Compound  Symmetry  Case  Theory  Result
Co₆Fe₅Ti  P2/m, no. 10  [001]–[010] shear strain: +0.75%  EAM (force field)  strain energy 0.250 meV per atom; tangential stress 0.909 GPa
GeY₂S₄  I4̄m2, no. 119  under uniaxial strain of +1.5% in the [001] direction  MACE-MPA-0 (machine-learned potential)  strain energy 1.960 meV per atom; uniaxial stress σ (positive in tension) 1.698 GPa
ordered Ge₀.₈₇₅Si₀.₁₂₅  Pmm2, no. 25  -3% biaxial strain parallel to (100)  GFN1-xTB (tight binding)  strain energy 16.73 meV per atom; mean in-plane normal stress in the tension-positive convention -3.636 GPa
ordered LiTa₀.₅Nb₀.₅O₃  R3̄, no. 148  uniaxially strained by +4.5% along [0001], zero transverse strain  DFT (PBE)  strain energy 17.68 meV per atom; uniaxial stress σ (positive in tension) 11.93 GPa